DFT results

tetragonal AgFeBr4 [P-42c, no. 112] was studied in r2SCAN+U+rVV10, where its conduction-band effective mass parallel to the ab plane equals 12 m₀.

monoclinic C7H8O2 [P2_1/c, no. 14] was studied in r2SCAN+rVV10, where its electron m* (∥ b) equals 8.3 m₀ and its electron effective mass at 11° from the normal to the bc plane equals 17 m₀.

rhombohedral K3LiZr3S8 [R-3m, no. 166] was studied in DFT (r2SCAN), where its conduction-band effective mass parallel to the ab plane equals 0.67 m₀ and its electron mass parallel to the c-axis equals 2.2 m₀.

Within r2SCAN+rVV10, orthorhombic C7H4EuO5P [Pna2_1, no. 33] is found to have an electron m* (∥ b) of 33 m₀ and an electron mass parallel to the c-axis of 42 m₀.

hexagonal potassium hexafluorogermanate [P6_3mc, no. 186] was studied in DFT (r2SCAN), where its conduction-band effective mass parallel to the ab plane equals 0.65 m₀ and its electron mass parallel to the c-axis equals 0.70 m₀.

Within r2SCAN+rVV10, CsPr2Ag3Te5 [Cmcm] is found to have an effective electron mass in the a direction of 0.24 m₀, an electron m* (∥ b) of 1.1 m₀ and an electron mass parallel to the c-axis of 1.2 m₀.

Within r2SCAN+rVV10, monoclinic C11H20AuClN2 [C2/c, no. 15] is found to have an electron effective mass at 4° from [101] of 12 m₀, an electron m* (∥ b) of 14 m₀ and an electron effective mass at 5° from [10−1] of 16 m₀.

CsCoZrSe3 [P21/m] was studied in r2SCAN+rVV10, where its electron m* (∥ b) equals 0.31 m₀, its electron effective mass at 20° from the normal to the bc plane equals 1.1 m₀ and its electron effective mass in a direction tilted 20 degrees from the c axis equals 3.6 m₀.

Ca2PaS4 [Pbam] was studied in DFT (r2SCAN), where its electron mass parallel to the c-axis equals 2.5 m₀ and its effective electron mass in the a direction equals 4.8 m₀.

monoclinic Ba2GeTe2Se2 [P2_1/m, no. 11] was studied in r2SCAN+rVV10, where its electron mass parallel to the c-axis equals 0.29 m₀, its electron m* (∥ b) equals 0.73 m₀ and its electron effective mass perpendicular to the bc plane equals 16 m₀.

monoclinic Ca2TeO5 [C2/c, no. 15] was studied in DFT (r2SCAN), where its electron effective mass at 20° from [10−1] equals 0.50 m₀, its electron m* (∥ b) equals 0.58 m₀ and its electron effective mass at 2° from [101] equals 0.68 m₀.

Ca3Cd3CoO8 [R-3m] was studied in r2SCAN+U, where its conduction-band effective mass parallel to the ab plane equals 1.5 m₀ and its electron mass parallel to the c-axis equals 1.8 m₀.

Within r2SCAN+rVV10, orthorhombic C4H4N2 [Pna2_1, no. 33] is found to have an electron mass parallel to the c-axis of 2.2 m₀ and an electron m* (∥ b) of 4.7 m₀.

monoclinic Ba3ScNp2O9 [Cm, no. 8] was studied in DFT (r2SCAN), where its electron m* (∥ b) equals 11 m₀, its conduction-band effective mass at 4° from the normal to the (001) plane equals 18 m₀ and its effective mass of electrons at an angle of 4° to the crystallographic a axis equals 40 m₀.

Within DFT (r2SCAN), Pr2ZrS5 [Pnma] is found to have an electron m* (∥ b) of 0.50 m₀, an effective electron mass in the a direction of 0.74 m₀ and an electron mass parallel to the c-axis of 0.83 m₀.

tetragonal TlSb4F13 [I-4, no. 82] was studied in DFT (r2SCAN), where its conduction-band effective mass parallel to the ab plane equals 1.1 m₀ and its electron mass parallel to the c-axis equals 2.8 m₀.

C4H8GeO8 [P21/c] was studied in r2SCAN+rVV10, where its electron effective mass at 23° from [10−1] equals 3.7 m₀, its electron m* (∥ b) equals 7.6 m₀ and its electron effective mass at 28° from [101] equals 30 m₀.

monoclinic Ba2UNpS6 [P2_1/c, no. 14] was studied in r2SCAN+rVV10, where its electron m* (∥ b) equals 0.70 m₀, its effective mass of electrons at an angle of 9° to the crystallographic a axis equals 1.1 m₀ and its conduction-band effective mass at 9° from the normal to the (001) plane equals 1.9 m₀.

trigonal NaBaTbBr6 [P-31c, no. 163] was studied in r2SCAN+rVV10, where its conduction-band effective mass parallel to the ab plane equals 2.5 m₀ and its electron mass parallel to the c-axis equals 3.7 m₀.

Rb3Bi2PuS6 [C2/m] was studied in r2SCAN+rVV10, where its effective electron mass in the a direction equals 5.4 m₀ and its electron m* (∥ b) equals 26 m₀.

triclinic C30H22Br8Cd2N4O12 [P-1, no. 2] was studied in r2SCAN+rVV10, where its electron effective mass at 15° from [10−1] equals 2.0 m₀, its electron effective mass at 12° from [1−11] equals 2.8 m₀ and its electron effective mass at 7° from the b axis equals 7.3 m₀.

orthorhombic K2NiVS4 [Fddd, no. 70] was studied in r2SCAN+rVV10, where its effective electron mass in the a direction equals 3.9 m₀ and its electron m* (∥ b) equals 16 m₀.

Within r2SCAN+U, hexagonal CoMn3O8 [P6_3mc, no. 186] is found to have a conduction-band effective mass parallel to the ab plane of 9.5 m₀ and an electron mass parallel to the c-axis of 3.5 m₀.

C9H12N4O3 [P-1] was studied in r2SCAN+rVV10, where its electron effective mass m* along a direction tilted 14° from the reciprocal axis b* equals 8.3 m₀, its electron effective mass in a direction tilted 14 degrees from the c axis equals 15 m₀ and its electron effective mass at 8° from the normal to the bc plane equals 30 m₀.

Within r2SCAN+rVV10, Cs2SbI5 [I4mm] is found to have a conduction-band effective mass parallel to the ab plane of 0.57 m₀ and an electron mass parallel to the c-axis of 0.86 m₀.

Within DFT (r2SCAN), orthorhombic LiCaTa2O6F [Imma, no. 74] is found to have an effective electron mass in the a direction of 0.66 m₀, an electron mass parallel to the c-axis of 0.80 m₀ and an electron m* (∥ b) of 1.5 m₀.

NZP-type KZr2(AsO4)3 was studied in DFT (r2SCAN), where its conduction-band effective mass parallel to the ab plane equals 5.0 m₀ and its electron mass parallel to the c-axis equals 2.9 m₀.

Within r2SCAN+rVV10, monoclinic FrBiO2 [C2/c, no. 15] is found to have an electron effective mass in a direction tilted 8 degrees from the c axis of 0.68 m₀, an electron effective mass at 8° from the normal to the bc plane of 0.90 m₀ and an electron m* (∥ b) of 1.2 m₀.

Within DFT (r2SCAN), tetragonal Rb3Cr(O2)4 [I-42m, no. 121] is found to have a conduction-band effective mass parallel to the ab plane of 12 m₀ and an electron mass parallel to the c-axis of 30 m₀.

Within DFT (r2SCAN), CsRb2AgF4 [Cmcm] is found to have an electron m* (∥ b) of 0.55 m₀, an effective electron mass in the a direction of 0.61 m₀ and an electron mass parallel to the c-axis of 0.72 m₀.

Within r2SCAN+rVV10, C7H3N2NaO6 [P3121] is found to have a conduction-band effective mass parallel to the ab plane of 16 m₀ and an electron mass parallel to the c-axis of 4.8 m₀.

monoclinic Ag2IrF7 [C2/c, no. 15] was studied in DFT (r2SCAN), where its electron m* (∥ b) equals 2.1 m₀, its electron effective mass at 4° from the normal to the bc plane equals 7.5 m₀ and its electron effective mass in a direction tilted 4 degrees from the c axis equals 43 m₀.